Computed values

Task: estimate the BEEF-vdW + harmonic transition-state theory on rescaled rev-vdW-DF2 geometries and vibrations result for near-surface diffusion of H away from the bulk in Ni/Si-terminated NiSi(010) (axes b < a < c, the most weakly bound atom of an adsorbed layer of 10.4 H atoms/nm² (6 per cell), with the others left on the surface, from its most stable site up to 2.15 Å deep to that on the surface, no tunneling) (remark: not checked against measurements).
Answer: log10 of the rate constant in s⁻¹ (200 °C) 10.8, log10 of the rate constant in s⁻¹ (300 °C) 11.2 and log10 of the rate constant in s⁻¹ (400 °C) 11.5

Q: What does rev-vdW-DF2 give for Si3H8 on Si-terminated tetragonal WSi2(112) with 9.6 CO nm⁻² preadsorbed (1.24 nm² cell) (remark: this method missed its lab check on clean surfaces; the surface itself rearranges; the layer rearranges into a lower form than its reference; the layer has a lower arrangement that the search missed; the search may have missed a lower arrangement of the layer; may include a further rebuilding of the surface; the layer is metastable)?
A: The adsorption energy (negative if bound) is -0.40 eV and the change in adsorption energy from the clean surface (positive if weaker) is 0.15 eV.

Q: What does r2SCAN+rVV10 give for isolated Cu(ads) at step B (triangular microfacet) of Zr(0001) (remark: the slab's magnetism may be an artefact)?
A: The energy at the step's foot relative to the terrace is -0.531 eV.

Task: estimate the harmonic transition-state theory on optB88-vdW//rev-vdW-DF2 result for the fragmentation of surface-bound Ti(cyclo[CCHCHCHCH]) into Ti and cyclo[CCHCHCHCH] adsorbates on the (0001) face of Ti5Si3 (Si/Ti-terminated) (remark: the same calculation in rev-vdW-DF2 missed its lab check on barriers; the program warned about an electronic state; the saddle has no imaginary mode on a rigid slab).
Answer: log10 of the forward rate constant in s⁻¹ (200 °C) 4.7, log10 of the forward rate constant in s⁻¹ (300 °C) 6.1, log10 of the forward rate constant in s⁻¹ (400 °C) 7.1 and log10 of the backward rate constant in s⁻¹ (300 °C, per site at unit coverages) 9.1

Task: estimate the r2SCAN on r2SCAN+rVV10 geometries result for a surface Hf atom (bonded to 6 O, and to N of the adsorbate; 1.1 Å below the adsorbate-free surface's top heavy atom) beside the adsorbed product of the step O-Hf(C5H5)(NMe2)2* + H2O → O-Hf(C5H5)(NMe2)(OH)* + HNMe2 (earlier: HfCp(NMe2)3 binds at O-H and loses NMe2 as HNMe2) on surface-hydroxylated m-HfO2(001) (7.6 OH_br/nm²) (coverage 0.95 per nm²) (remark: the product may have lower forms).
Answer: Bader charge of Hf (ground state) 2.61 e and Bader charge of Hf (with the core hole, counting its charge) 2.72 e

Task: estimate the PBEsol on HSE06 geometries result for a F–La defect pair (F_O–La_Al) in α-aluminium oxide [R-3c] (charge 0, spin 1/2, about C1 symmetry, nucleus: Al with 5 O at 1.78 to 2.07 Å, 2.79 Å from the atom with the most spin) (remark: this charge is never the stable one; the isotropic part lacks core polarization).
Answer: isotropic ²⁷Al hyperfine coupling a 80.8 MHz and axial ²⁷Al hyperfine coupling b (A∥ = a + 2b) 5.09 MHz

Task: estimate the HSE06 on r2SCAN geometries result for c-BN:Sn (F-43m) with Sn_B on 3.12% of B sites, 2.7×10²¹ cm⁻³ (periodic array of neutral dopants, at the undoped r2SCAN lattice, no spin-orbit coupling) (remark: this method missed its lab check).
Answer: calculated change in the band gap on doping (between the host-like band edges) -0.278 eV

Q: What does RPBE//rev-vdW-DF2 give for the reaction Rh(CH2CHCH2)3* + O* → Rh(CH2CHCH2)2(CH2CHCH)* + OH* on the Rh(111) surface (remark: a lower path, on which other bonds change too, may exist; the barrier may be far too high, as the path may not begin at the reactant's lowest pose)?
A: The activation barrier from the separately adsorbed reactants is 0.73 eV.

Q: What does r2SCAN give for a Zr–H defect pair (Zr_Al–H_i) in w-aluminium nitride (charge -1, Cs symmetry, local vibrational mode: the 3rd highest of 3)?
A: The harmonic wavenumber is 1235 cm-1 and the harmonic wavenumber (D in place of the defect's H) is 913 cm-1.

Q: What does optB88-vdW on rev-vdW-DF2 geometries give for an ordered monolayer of the amine C8H19N (R-NH2 → RNH2*, R = octyl) on clean (10-10) facet of GaN (3.04 molecules per nm², 1 per cell) (remark: this kind of calculation missed its lab check; such changes were mostly too negative; protons moved, so the layer isn't quite the equation's product)?
A: The change in work function on coating (the step in the vacuum level, with no band bending) is -0.75 eV.

Task: estimate the r2SCAN with HSE06 band edges result for a Pb atom occupying a B lattice site (Pb_B) in c-boron nitride (in the growth that favours it most, with chemical potentials relative to the elements of 0 eV for Pb and -1.6 eV for B) (remark: not converged with the cell's size; not checked against measurements).
Answer: formation energy with Fermi level at valence band top (charge +1) 10.14 eV and formation energy with Fermi level in mid gap 13.03 eV

Q: What does HISS give for a Se atom occupying an O lattice site (Se_O) in baddeleyite (zirconium oxide) (on the O site with 4 Zr neighbours at a mean 2.21 Å, net spin 0 μB at charge +6 and 1 μB at charge +5, in a metastable form at charge +6) (remark: it has rearranged away from the named sites; one charge is never the lowest (negative U); an unsure charge correction)?
A: The mass-weighted displacement ΔQ between the charge states (+6/+5) is 9.10 amu^½ Å and the largest displacement of an atom between the charge states (+6/+5) is 0.74 Å.